Formula & Functional & Remark & Result \\
\hline
gaseous RhH(CH2CHCH2)Cl(CO) & ωB97X-D3(BJ) & - & dipole moment 5.54 D \\
elementary step CHNH* + * → HCN* + H* on Mo$_5$Si$_3$(110) with Si termination & rev-vdW-DF2 & not checked against measurements & reaction energy (each species adsorbed separately) 0.16 eV \\